| compound | system | theory | remark | (0/-) acceptor level below the conduction band [eV] | (0/-) acceptor level above the valence band [eV] |
|---|---|---|---|---|---|
| interstitial oxygen in low-density amorphous InGaZnO4 (4.75 g/cm³) | at a site where it rests at charge 0 as a peroxide ion, with O bonded to Ga at 1.90 Å, In at 2.28 Å, and O bonded to Zn at 2.15 Å, In at 2.25 Å, In at 2.26 Å | HSE06 (relaxed in HSE06) | a learned potential made the glass; not checked against measurements, and a related check on crystals missed; one site in one model | 0.76 | 1.87 |